Computed values

| crystal | case | method | remark | result |
|---|---|---|---|---|
| amorphous In-Ga-Zn oxide (In:Ga:Zn = 2:1:2) | In atom (bonded to 6 O at 2.05 to 2.48 Å), defect-free, quenched sample 7 | HSE06 on r2SCAN geometries | such values missed their lab check, which had only other elements; a learned potential made the glass | nuclear quadrupole interaction constant C_Q(¹¹⁵In) -330 MHz |
| amorphous mixed oxide of indium, gallium and zinc in the atomic proportions 4:1:1 | In atom (neighbours O at 2.11, 2.21, 2.22 and 2.23 Å; H at 1.80 Å; nearest metal In at 3.29 Å; 1.8 Å from the defect) at interstitial H (charge -1; as H on metal; nearest metals In at 1.8 Å, In at 3.1 Å, In at 3.4 Å, In at 3.5 Å and In at 3.5 Å) | r2SCAN | such values missed their lab check, which had only other elements; a learned potential made the glass; usually not the lowest form at this charge | nuclear quadrupole interaction constant C_Q(¹¹⁵In) -168 MHz; EFG asymmetry parameter η 0.13 |
| amorphous mixed oxide of indium, gallium and zinc in the atomic proportions 2:1:3 | In atom (bonded to 5 O; 3.78 Å from the defect) at interstitial H (charge -1; as H on metal; nearest metals Ga at 1.6 Å, In at 2.1 Å, In at 2.9 Å, Zn at 3.4 Å and Ga at 3.7 Å) | HSE06 on r2SCAN geometries | such values missed their lab check, which had only other elements; a learned potential made the glass; usually not the lowest form at this charge; includes a lasting rearrangement of the glass | nuclear quadrupole interaction constant C_Q(¹¹⁵In) 87 MHz |
| amorphous In-Ga oxide (In:Ga = 3:1) | In atom (bonded to 5 O; 3.45 Å from the defect) (the lower in coupling of 2 such) at an O vacancy with one H 3.7 Å away (charge -1; as H on metal; the missing O was bonded to 2 In and 1 Ga; the metals nearest to the vacant site are In at 2.0 Å, In at 2.0 Å, In at 3.4 Å, In at 3.4 Å and In at 3.5 Å) | LAK on r2SCAN geometries | such values missed their lab check, which had only other elements; a learned potential made the glass; metals trap two of the electrons, and in HSE06 such forms are almost never as stable as charge +1; the sign means little, as η is near 1 | nuclear quadrupole interaction constant C_Q(¹¹⁵In) 189 MHz |
| a-InZnO (In:Zn = 5:1) | In atom (bonded to 4 O at 2.06 to 2.14 Å), quenched structure 5, no defects | r2SCAN | such values missed their lab check, which had only other elements; a learned potential made the glass | nuclear quadrupole interaction constant C_Q(¹¹⁵In) 353 MHz; EFG asymmetry parameter η 0.44 |
| amorphous In-Ga-Zn oxide (In:Ga:Zn = 2:1:1) | In atom (bonded to 5 O at 2.12 to 2.20 Å), defect-free, quenched sample 8 | HSE06 on r2SCAN geometries | such values missed their lab check, which had only other elements; a learned potential made the glass | nuclear quadrupole interaction constant C_Q(¹¹⁵In) -88 MHz |
| amorphous In2O3 | In atom (bonded to 6 O; 3.90 Å from the defect) at interstitial H (charge +1; as a hydroxyl; nearest metals In at 2.4 Å, In at 2.7 Å, In at 2.8 Å, In at 2.9 Å and In at 3.7 Å) | HSE06 on r2SCAN geometries | such values missed their lab check, which had only other elements; a learned potential made the glass; the sign means little, as η is near 1 | nuclear quadrupole interaction constant C_Q(¹¹⁵In) -265 MHz |
| amorphous mixed oxide of indium, gallium and zinc in the atomic proportions 10:1:1 | In atom (bonded to 6 O at 2.12 to 2.19 Å), quenched structure 6, no defects | HSE06 on r2SCAN geometries | such values missed their lab check, which had only other elements; a learned potential made the glass | nuclear quadrupole interaction constant C_Q(¹¹⁵In) 92 MHz |